DFT results

YAgSi in P$\bar{6}$2m, #189; r2SCAN; Fermi velocity (RMS average) 3.15 10⁵ m/s; ħω_p,a 0.99 eV; unscreened plasma frequency along b 0.99 eV; c-axis plasma frequency 1.79 eV
Sc2Ni3 in Cmce; r2SCAN; Fermi velocity (RMS average) 2.59 10⁵ m/s; ħω_p,a 2.58 eV; unscreened plasma frequency along b 2.72 eV; c-axis plasma frequency 2.59 eV
Ba$_{5}$Al$_{5}$Pb in P$\bar{6}$m2, #187; r2SCAN; Fermi velocity (RMS average) 4.86 10⁵ m/s
Ti$_{3}$NiZn$_{2}$ in P4mm, #99; r2SCAN; Fermi velocity (RMS average) 2.30 10⁵ m/s; ħω_p,a 2.67 eV; unscreened plasma frequency along b 2.67 eV; c-axis plasma frequency 1.08 eV
Ba$_{4}$SrBi$_{3}$O$_{12}$ in Im$\bar{3}$m, #229; r2SCAN; Fermi velocity (RMS average) 3.95 10⁵ m/s; ħω_p,a 1.83 eV; unscreened plasma frequency along b 1.83 eV; c-axis plasma frequency 1.83 eV
Ta5B6 in Cmmm; r2SCAN; Fermi velocity (RMS average) 7.00 10⁵ m/s; ħω_p,a 5.51 eV; unscreened plasma frequency along b 5.25 eV; c-axis plasma frequency 4.98 eV
Sc$_{2}$BiTe in Pbcm, #57; r2SCAN; Fermi velocity (RMS average) 4.24 10⁵ m/s; ħω_p,a 2.40 eV; unscreened plasma frequency along b 2.55 eV; c-axis plasma frequency 3.64 eV
ZrPdSb in Pnma; r2SCAN; Fermi velocity (RMS average) 3.43 10⁵ m/s; ħω_p,a 2.87 eV; unscreened plasma frequency along b 2.01 eV; c-axis plasma frequency 2.52 eV
ZrRh$_{2}$Au in Fm$\bar{3}$m, #225; r2SCAN; Fermi velocity (RMS average) 3.18 10⁵ m/s; ħω_p,a 4.20 eV; unscreened plasma frequency along b 4.20 eV; c-axis plasma frequency 4.20 eV
ScRu$_{2}$P$_{2}$ in I4/mmm, #139; r2SCAN; Fermi velocity (RMS average) 5.53 10⁵ m/s; ħω_p,a 3.87 eV; unscreened plasma frequency along b 3.87 eV; c-axis plasma frequency 5.26 eV
thiospinel CuTi$_{2}$S$_{4}$ in Fd$\bar{3}$m, #227; r2SCAN; Fermi velocity (RMS average) 2.87 10⁵ m/s; ħω_p,a 2.31 eV; unscreened plasma frequency along b 2.31 eV; c-axis plasma frequency 2.31 eV
Nb$_{2}$Si in I4/mcm, #140; r2SCAN; Fermi velocity (RMS average) 3.32 10⁵ m/s; ħω_p,a 2.87 eV; unscreened plasma frequency along b 2.87 eV; c-axis plasma frequency 3.85 eV
Pb$_{4}$As$_{3}$ in R$\bar{3}$m, #166; r2SCAN; Fermi velocity (RMS average) 7.57 10⁵ m/s; ħω_p,a 4.59 eV; unscreened plasma frequency along b 4.59 eV; c-axis plasma frequency 3.41 eV
SrHf$_{3}$N$_{4}$ in P6$_{3}$/mmc, #194; r2SCAN; Fermi velocity (RMS average) 7.06 10⁵ m/s; ħω_p,a 4.90 eV; unscreened plasma frequency along b 4.90 eV; c-axis plasma frequency 3.98 eV
Cu$_{3}$Al in Pmmn, #59; r2SCAN; Fermi velocity (RMS average) 9.85 10⁵ m/s; ħω_p,a 8.94 eV; unscreened plasma frequency along b 7.36 eV; c-axis plasma frequency 7.75 eV